Simulation summary

* tetragonal PtLaZn (P4/nmm): HSE06 density of states within about 0.2 eV of the Fermi energy 0.521 states/eV per atom
* cubic ordered Hg<sub>0.25</sub>Zn<sub>0.75</sub>Se (P-43m): PBEsol (remark: without LO-TO splitting) highest phonon wavenumber at q = 0 (without LO–TO splitting) 211 1/cm
* tetragonal AuRhHf<sub>4</sub> (P4/mmm): HSE06 volume 20 Å³ per atom
* trigonal V<sub>3</sub>Ta<sub>2</sub>WC<sub>3</sub> (P3m1): LDA density of states within about 0.2 eV of the Fermi energy 0.435 states/eV per atom
* triclinic Sn<sub>2</sub>CdZnP<sub>3</sub>As (P1), biaxially strained by +2% in the (001) plane: MACE-MPA-0 (machine-learned potential) lowest q = 0 optical phonon frequency ν<sub>opt</sub> (minus sign if imaginary) 60.40 1/cm
* orthorhombic NbCo<sub>2</sub>Si<sub>2</sub> (Fmmm): PBEsol (remark: doubtful: it relaxed to a cell whose proportions differ from the given one's by over 8%) volume 12 Å³ per atom
* orthorhombic BiAuOSe (Cmme): r2SCAN mass per unit volume 10.59 g/cm³, mean distance to the closest neighbouring atom 2.435 Å, a-axis length 5.657 Å, b 5.702 Å, unit-cell parameter c 9.739 Å, mean bond length between the Se site and its 2 nearest neighbours 2.516 Å
* monoclinic Ca<sub>2</sub>N<sub>2</sub>Cl (C2/c): HISS (remark: doubtful: a missing or small moment may come from starting with too little spin, or none) density of states within about 0.2 eV of the Fermi energy 0.120 states/eV per atom
* trigonal Sn<sub>2</sub>Ni<sub>2</sub>ScLa (P-3m1): OFR2 enthalpy of formation -0.7 eV/atom
* orthorhombic ordered Ga<sub>0.8</sub>In<sub>0.2</sub>Sb (Imm2): r2SCAN theoretical minimum direct energy gap 0.243 eV
* tetragonal TaBaNO<sub>2</sub> (P4mm): HSE06 enthalpy of formation -2.5 eV/atom
* rhombohedral Zn<sub>2</sub>PdBa (R-3m), biaxially strained by +1.2% in the (0001) plane: r2SCAN+SOC theoretical electronic band gap 0.0 eV
* cubic AlIrTiMg (F-43m), biaxially strained by +1.6% in the (001) plane: LDA theoretical electronic band gap 0.8 eV
* tetragonal lead scandium niobate (P4/mmm): HSE06 lowest q = 0 optical phonon frequency ν<sub>opt</sub> (minus sign if imaginary) -229.8 1/cm
* monoclinic BeHgS<sub>2</sub> (Cm): BEEF-vdW enthalpy of formation -0.5 eV/atom
* trigonal MgLiTeI (P3m1): mBEEF enthalpy of formation -1.2 eV/atom
* tetragonal Ru<sub>6</sub>CrTi (P4/mmm): revTPSS density of states within about 0.4 eV of the Fermi energy 1.104 states/eV per atom
* orthorhombic NiPtRuW (Pmmm): PET-OMat-S (machine-learned potential) highest Γ-point phonon frequency of the simulation cell 212.5 1/cm, WRu<sub>2</sub>Ni–WPt<sub>2</sub>Ni mixing energy (P4/mmm endmembers as reference) -58.99 meV per atom
* monoclinic ZnHg<sub>2</sub>CdS<sub>4</sub> (Cm), uniaxially strained by -1.5% along [100], zero transverse strain: PBEsol strain energy E<sub>s</sub> 1.752 meV per atom, σ (uniaxial, tension positive) -1.603 GPa
* 3R-niobium disulfide: r2SCAN+D3(BJ) a-axis length 3.332 Å, unit-cell parameter c 18.18 Å, mass per unit volume 4.474 g/cm³, mean distance to the closest neighbouring atom 2.472 Å, d<sub>min</sub>(Nb–first shell) 2.470 Å, maximum distance from Nb to its first-shell neighbors 2.474 Å [measured: a = 3.34, c = 17.86 Å, density 4.4 g/cm³ (rhombohedral, 298 K)]
* orthorhombic FeVNb (Imma), biaxially strained by -2.4% in the (010) plane: PBEsol (remark: without LO-TO splitting) highest phonon wavenumber at q = 0 (without LO–TO splitting) 405 1/cm
* trigonal Cu<sub>2</sub>Ir (P-3m1): optB88-vdW enthalpy of formation 0.1 eV/atom
* cubic perovskite KTO, uniaxial strain ε = +2% along [111]: rev-vdW-DF2 strain energy E<sub>s</sub> 4.488 meV per atom, σ (uniaxial, tension positive) 5.298 GPa
* trigonal ScYCSe (P-3m1): PET-MAD-S 1.6 (machine-learned potential) (remark: without LO-TO splitting) highest phonon wavenumber at q = 0 (without LO–TO splitting) 551 1/cm
* rhombohedral RhAuO<sub>2</sub> (R-3m): PBEsol+DMFT max. long-lived d moment (PM state) 0.000 μ_B, largest instantaneous d-shell magnetic moment 1.010 μ_B
* monoclinic Pb<sub>5</sub>SnSi<sub>4</sub>Ge<sub>2</sub> (Cm): r2SCAN mass per unit volume 6.561 g/cm³, mean distance to the closest neighbouring atom 2.549 Å, a-axis length 7.624 Å, b 13.08 Å, unit-cell parameter c 7.622 Å, conventional unit cell angle β 109.8 degrees
* monoclinic GaAgZnTe<sub>3</sub> (Cm): rSCAN hole conductivity effective mass (directional harmonic mean) 0.603 m_e
* TiTe (I41md): MACE-MPA-0 (machine-learned potential) lowest q = 0 optical phonon frequency ν<sub>opt</sub> (minus sign if imaginary) 103.0 1/cm
* monoclinic S1 Sb2 Se1 Te1 (P21/m, monoclinic), biaxially strained by +3% in the (010) plane: evGW@r2SCAN theoretical minimum direct energy gap 0.879 eV
* rhombohedral ordered In<sub>0.5</sub>Ga<sub>1.5</sub>O<sub>3</sub> (R-3): r2SCAN (remark: without LO-TO splitting) highest phonon wavenumber at q = 0 (without LO–TO splitting) 680 1/cm
* hexagonal TiNbZrN<sub>3</sub> (P6<sub>3</sub>22): MACE-MPA-0 (machine-learned potential) volume 11 Å³ per atom
* NaCN (Pnma): r2SCAN highest Γ-point phonon frequency of the simulation cell 2159 1/cm